Computed values

HSE06 gives As1 Li2 Na1 O4 (Pmn21) a formation energy of -1.93 eV per atom.
r²SCAN, from the Fermi surface predicts that Ti2Al4C5 (titanium aluminum carbide) (R-3m) has a mean plasma frequency of 2.58 eV.
r²SCAN+rVV10 predicts that the (100) face of Ta2NiAs (tantalum nickel arsenide) (P21/m) (no spin) has a surface energy of 2.19 J/m².
ensemble Monte Carlo (on r²SCAN's valleys corrected by HSE06) gives Ge1 Hg2 Se4 (I-4) a fall of the electrons' velocity between the field of its maximum and twice that field of 27 %, a maximum drift velocity of electrons of 1.43 10⁷ cm/s, a field at which electrons reach 90% of their maximum velocity of 13 kV/cm, an electron mobility along the field by Monte Carlo of 990 cm²/(V s), a field at the electrons' peak velocity of 17 kV/cm and a mean energy of electrons at 20 kV/cm of 0.424 eV.